With r2SCAN + spin-orbit coupling, we obtain for holes in the valence band of SrB$_{6}$ (space group Pm$\bar{3}$m, cubic) (remark: The undoped crystal's own electrons and holes change the coefficient by 10 μV/K or more up to 10¹⁹ per cm³ at 300 K, up to 10²⁰ at 600 K and up to 10²⁰ at 900 K, and the second set's often at heavier doping and lower temperature too. Those values hang on the gap, and on giving electrons and holes the same relaxation time. r2SCAN usually makes a gap too narrow. HSE06 gives these bands a gap of 0.41 eV) a thermopower S with 1e+18 carriers/cm³ at room temperature of 23 μV/K, a thermopower S with 1e+19 carriers/cm³ at room temperature of 99 μV/K, a thermopower S with 1e+20 carriers/cm³ at room temperature of 118 μV/K and a thermopower S with 1e+21 carriers/cm³ at room temperature of 38 μV/K.

Calculations on ScRu$_{6}$P$_{4}$ (space group P$\bar{6}$m2, hexagonal) with r²SCAN yield a TCR at room temperature of 0.38 % per K, a specific electrical resistance at 77 K of 6.4 μΩ·cm, an electrical resistivity ρ at room temperature of a 8 nm wire oriented along the most favourable of the three axes of 33 μΩ·cm, a current-weighted MFP at room temperature of 4.9 nm, a Drude lifetime τ$_{D}$ at room temperature of 11 fs and an electronic heat conductivity λ$_{e}$ at room temperature by the Wiedemann–Franz–Lorenz law of 15 W/m·K.

Calculations on Ca3Ge(SO4)2(OH)6·3H2O (space group P63/mmc) with r²SCAN yield a total (electronic + ionic) dielectric constant of 6.1.

Calculations on ordered CrTeBr$_{0.5}$Cl$_{0.5}$ (space group Pmm2, orthorhombic) (at 600 K) with r2SCAN+rVV10 (remark: metallic, and in good metals electrons carry most of the heat; the lattice part leaves out scattering by electrons, so may be too high) yield a κ$_{L}$ along a in a single 100 nm grain of 4.7 W/m·K, an intragrain lattice thermal conductivity along b for a grain size of 100 nm of 2.2 W/m·K and a κ$_{L}$ ∥ c (within one 100 nm grain) of 0.35 W/m·K.

With r2SCAN + spin-orbit coupling, we obtain for holes in the valence band of Sr$_{3}$TeSe$_{2}$ (space group Immm, orthorhombic) a (PF/τ)_max (300 K) of 4.6 ×10¹⁰ W/(m K² s), a (PF/τ)_max (600 K) of 15 ×10¹⁰ W/(m K² s) and a (PF/τ)_max (900 K) of 26 ×10¹⁰ W/(m K² s).

With r²SCAN, we obtain for Ba$_{2}$Sc$_{2}$O$_{5}$ (space group Pbam, orthorhombic) (at 600 K) a lattice heat conductivity of 2.4 W/m·K, a lattice thermal conductivity without isotope scattering of 2.4 W/m·K, a lattice thermal conductivity of a polycrystal with 100 nm grains of 2.0 W/m·K, a lattice thermal diffusivity α$_{L}$ of 0.95 mm²/s, an isochoric heat capacity Cv of 2.52 MJ/(m³ K) and an anharmonic phonon linewidth as a percentage of phonon frequency (weighted by heat capacity) of 5.5.

Calculations on free carriers (electrons) in Sc$_{3}$SnB (space group Pm$\bar{3}$m, cubic) with r2SCAN + spin-orbit coupling (remark: The undoped crystal's own electrons and holes change the coefficient by 10 μV/K or more up to 10²¹ per cm³ at 300 K, up to 10²¹ at 600 K and up to 10²¹ at 900 K, and the second set's often at heavier doping and lower temperature too. Those values, of which some even have their sign reversed, hang on the overlap, and on giving electrons and holes the same relaxation time. r2SCAN can close a real gap. HSE06 gives these bands no gap) yield a thermopower S with 1e+18 carriers/cm³ at 600 K of 37 μV/K, a thermopower S with 1e+19 carriers/cm³ at 600 K of 36 μV/K, a thermopower S with 1e+20 carriers/cm³ at 600 K of 33 μV/K and a thermopower S with 1e+21 carriers/cm³ at 600 K of -12 μV/K.

Calculations on Sr-åkermanite (Sr$_{2}$MgSi$_{2}$O$_{7}$) (at 300 K) with r²SCAN yield a cutoff frequency for 50% of the phonon heat transport of 54 cm^-1 and a cutoff frequency for 90% of the phonon heat transport of 333 cm^-1.